DFT results

compound  space group  system  theory  remark  calculated band gap [eV]
CsRbAg2Te2  P-3m1  lattice fixed to that of CsKAg2Te2  DFT-HSE06  -  1.41
YNiAl5  P4/mmm  -  vdW-DF-cx  -  0.00
CsRb2YI6  R3  -  DD-RSH-CAM  -  6.43
In4GaAl3As8  I-4m2  lattice fixed to that of In4GaAl3Sb8  DFT-PBEsol  -  0.00
WIr  P4/mmm  -  PBEsol+SOC  -  0.00
Ti2CuNi3Al2  P-4m2  -  r2SCAN-L  -  0.00
KAgTe  P6_3/mmc  -  DFT-HSE06  -  1.30
Ca2Rh3As  R-3m  -  DFT-HSE06  -  0.00
CaY2SnO6  R3  (10-10) plane strained biaxially by +4.5%  GW (G0W0@PBE)  -  4.83
Ga2TeSSe  Cc  -  DFT-r2SCAN  -  2.03
CaSn2Te3  Immm  -  HSEsol  -  0.91
ordered Mg0.5Cd0.5Cl  C2/m  -  DFT-HSE06  doubtful  0.44